Crystal, Symmetry, Case, Functional, Remark, Result
Co-Ni-Al compound CoNi2Al3, "P4/mmm, no. 123", on the lattice of CoNi2Ga3, LAK, -, density of states within about 0.2 eV of the Fermi level 0.389 states/eV per atom
Ti-Ni-Al compound TiNiAl6, "C2, no. 5", -2.4% uniaxial strain along [100], HSE06, -, theoretical band gap 0.00 eV
Sc5NiAg4, P4/mmm, -, HSE06, without LO-TO splitting, highest zone-center phonon 235 cm-1
sodium calcium lutetium hydride NaCaLuH6, "P-6, no. 174", +0.8% biaxial strain in the (11-20) plane, PBEsol, doubtful, electron effective mass 1.06 m_e
BaAg2SiS3Se, "Cmc2_1, no. 36", -, r2SCAN, -, hole mass (harmonic mean over directions) 0.502 m_e; energy relative to the Cm order -0.460 meV/atom
Ti-Cr-Mo-Pt compound Ti4CrMoPt2, "P4/mmm, no. 123", -, r2SCAN, -, Poisson's ratio (Hill average) 0.362; longitudinal speed of sound in a polycrystal 5.222 km/s; transverse speed of sound in a polycrystal 2.426 km/s; elastic Debye temperature 329.2 K
H4MnO2Cl2, C2/m, +1.5% uniaxial strain along [001], PBEsol, not the ground state, "largest spin moment on one atom 4.459 μB; energy relative to the unstrained cell 0.357 meV/atom; uniaxial stress, positive in tension 0.492 GPa"
barium iridium oxide Ba2IrO6, "Fm-3m, no. 225", +3% biaxial strain in the (110) plane, PET-OMat-S (machine-learned potential), -, volume 16.4 Å³/atom
SrGeS3, "Pm-3m, no. 221", -, PBEsol, -, bulk modulus 69 GPa
ScAg3As2O8, "C2/m, no. 12", +1.6% biaxial strain in the (100) plane, HSE06, doubtful, hole mass (harmonic mean over directions) 2.523 m_e
Co-Ag-Cu-Al compound Co2AgCuAl6, "P3m1, no. 156", at 3 GPa, r2SCAN, -, change in volume -2.224 %
C6H18Cr2N12, "R-3, no. 148", -0.8% uniaxial strain along [1-100], r2SCAN, -, largest spin moment on one atom 2.698 μB
titanium niobium arsenide TiNbAs, "P4/nmm, no. 129", on the lattice of TiNbSb, optB88-vdW, -, density of states within about 0.2 eV of the Fermi level 0.721 states/eV per atom
indium tantalum oxide In4Ta2O11, "P-1, no. 2", on the lattice of Bi4Ta2O11, r2SCAN, doubtful, hole mass (harmonic mean over directions) 3.579 m_e
CFN, "Imm2, no. 44", -, LDA, -, electron effective mass 0.83 m_e
Ga-Au-Sn compound Ga2Au2Sn, "P3m1, no. 156", -, MS0, doubtful, density of states within about 0.2 eV of the Fermi level 0.408 states/eV per atom